{"compound": "Ti2Co3Ga", "space_group": "P-3m1", "method": "MACE-MPA-0 (machine-learned potential)", "remark": "without LO-TO splitting", "maximum zone-center phonon frequency (no LO-TO splitting) [cm-1]": 280}
{"compound": "Mn2Au3Al", "space_group": "P4mm", "method": "DFT (PBEsol)", "remark": "without LO-TO splitting", "maximum zone-center phonon frequency (no LO-TO splitting) [cm-1]": 263}
{"compound": "tetragonal TiRu5Si4", "space_group": "P4/mmm", "method": "DFT (PBEsol)", "remark": "without LO-TO splitting", "maximum zone-center phonon frequency (no LO-TO splitting) [cm-1]": 466}
{"compound": "orthorhombic RhPt5", "space_group": "Cmmm", "method": "DFT (PBEsol)", "remark": "without LO-TO splitting", "maximum zone-center phonon frequency (no LO-TO splitting) [cm-1]": 206}
{"compound": "orthorhombic NiAuSn2", "space_group": "Pmmn", "method": "DFT (PBEsol)", "remark": "without LO-TO splitting", "maximum zone-center phonon frequency (no LO-TO splitting) [cm-1]": 230}
{"compound": "tetragonal TiNb2Ga4", "space_group": "I4/mmm", "method": "MACE-MPA-0 (machine-learned potential)", "remark": "without LO-TO splitting", "maximum zone-center phonon frequency (no LO-TO splitting) [cm-1]": 212}
{"compound": "tetragonal TaNb4Ge3", "space_group": "I4/mcm", "method": "PET-OMAD-S (machine-learned potential)", "remark": "without LO-TO splitting", "maximum zone-center phonon frequency (no LO-TO splitting) [cm-1]": 296}
{"compound": "orthorhombic Ni2GaGe2", "space_group": "Pmmn", "method": "SevenNet-l3i5 (machine-learned potential)", "remark": "without LO-TO splitting", "maximum zone-center phonon frequency (no LO-TO splitting) [cm-1]": 243}
{"compound": "tetragonal ScRu2P2", "space_group": "I4/mmm", "method": "DFT (PBEsol)", "remark": "without LO-TO splitting", "maximum zone-center phonon frequency (no LO-TO splitting) [cm-1]": 517}
{"compound": "Sc3Te2S2", "space_group": "C2/m", "method": "DFT (PBEsol)", "remark": "without LO-TO splitting", "maximum zone-center phonon frequency (no LO-TO splitting) [cm-1]": 304}
{"compound": "tetragonal Ti2NiAl", "space_group": "I4/mmm", "method": "PET-OMat-S (machine-learned potential)", "remark": "without LO-TO splitting", "maximum zone-center phonon frequency (no LO-TO splitting) [cm-1]": 302}
{"compound": "trigonal Y3PS2", "space_group": "P-3m1", "method": "DFT (PBEsol)", "remark": "without LO-TO splitting", "maximum zone-center phonon frequency (no LO-TO splitting) [cm-1]": 319}
{"compound": "tetragonal CrRh2", "space_group": "I4_1/amd", "method": "PET-OMat-S (machine-learned potential)", "remark": "without LO-TO splitting", "maximum zone-center phonon frequency (no LO-TO splitting) [cm-1]": 240}
{"compound": "Zr3MoAl2N2", "space_group": "P3m1", "method": "DFT (PBEsol)", "remark": "without LO-TO splitting", "maximum zone-center phonon frequency (no LO-TO splitting) [cm-1]": 554}
{"compound": "orthorhombic SbPS4 (antimony thiophosphate)", "space_group": "C222_1", "method": "SevenNet-l3i5+D3(BJ) (machine-learned potential)", "remark": "without LO-TO splitting", "maximum zone-center phonon frequency (no LO-TO splitting) [cm-1]": 544}
{"compound": "BaPd2Ga", "space_group": "Pmmn", "method": "SevenNet-l3i5 (machine-learned potential)", "remark": "without LO-TO splitting", "maximum zone-center phonon frequency (no LO-TO splitting) [cm-1]": 218}
{"compound": "trigonal InBP2", "space_group": "P3m1", "method": "DFT (PBEsol)", "remark": "without LO-TO splitting", "maximum zone-center phonon frequency (no LO-TO splitting) [cm-1]": 696}
{"compound": "orthorhombic Cs2AgCuO4", "space_group": "Amm2", "method": "DFT (PBEsol)", "remark": "without LO-TO splitting", "maximum zone-center phonon frequency (no LO-TO splitting) [cm-1]": 624}
{"compound": "tetragonal ordered In0.4Al0.6Sb", "space_group": "I-4m2", "method": "PET-MAD-S 1.6 (machine-learned potential)", "remark": "without LO-TO splitting", "maximum zone-center phonon frequency (no LO-TO splitting) [cm-1]": 322}
{"compound": "RhSn2", "space_group": "Fm-3m", "method": "MACE-MPA-0 (machine-learned potential)", "remark": "without LO-TO splitting", "maximum zone-center phonon frequency (no LO-TO splitting) [cm-1]": 145}
{"compound": "tetragonal Ti3GaN", "space_group": "P4/mbm", "method": "PET-OMat-S (machine-learned potential)", "remark": "without LO-TO splitting", "maximum zone-center phonon frequency (no LO-TO splitting) [cm-1]": 627}
{"compound": "trigonal NbV5", "space_group": "P-3m1", "method": "PET-OMat-S (machine-learned potential)", "remark": "without LO-TO splitting", "maximum zone-center phonon frequency (no LO-TO splitting) [cm-1]": 259}
{"compound": "CaPtGa", "space_group": "P-6m2", "method": "DFT (PBEsol)", "remark": "without LO-TO splitting", "maximum zone-center phonon frequency (no LO-TO splitting) [cm-1]": 221}
{"compound": "rhombohedral Ba2AuP", "space_group": "R3m", "method": "SevenNet-0 (machine-learned potential)", "remark": "without LO-TO splitting", "maximum zone-center phonon frequency (no LO-TO splitting) [cm-1]": 177}
{"compound": "tetragonal Sc5As4Se", "space_group": "I4/m", "method": "DFT (PBEsol)", "remark": "without LO-TO splitting", "maximum zone-center phonon frequency (no LO-TO splitting) [cm-1]": 258}
{"compound": "monoclinic CsAlTe2", "space_group": "C2/c", "method": "PET-MAD-S 1.6 (machine-learned potential)", "remark": "without LO-TO splitting", "maximum zone-center phonon frequency (no LO-TO splitting) [cm-1]": 363}
{"compound": "orthorhombic NbVC", "space_group": "Pnma", "method": "SevenNet-l3i5 (machine-learned potential)", "remark": "without LO-TO splitting", "maximum zone-center phonon frequency (no LO-TO splitting) [cm-1]": 628}
{"compound": "Ti4InSiC2", "space_group": "P-6m2", "method": "DFT (PBEsol)", "remark": "without LO-TO splitting", "maximum zone-center phonon frequency (no LO-TO splitting) [cm-1]": 648}
{"compound": "tetragonal Ca4ZnO5", "space_group": "I4", "method": "SevenNet-l3i5+D3(BJ) (machine-learned potential)", "remark": "without LO-TO splitting", "maximum zone-center phonon frequency (no LO-TO splitting) [cm-1]": 439}
{"compound": "tetragonal HfZrBi", "space_group": "I4mm", "method": "DFT (PBEsol)", "remark": "without LO-TO splitting", "maximum zone-center phonon frequency (no LO-TO splitting) [cm-1]": 168}
{"compound": "rhombohedral LaYPS", "space_group": "R3m", "method": "MACE-MPA-0 (machine-learned potential)", "remark": "without LO-TO splitting", "maximum zone-center phonon frequency (no LO-TO splitting) [cm-1]": 276}
{"compound": "tetragonal Ti2Al3", "space_group": "P4/m", "method": "PET-OMat-S (machine-learned potential)", "remark": "without LO-TO splitting", "maximum zone-center phonon frequency (no LO-TO splitting) [cm-1]": 333}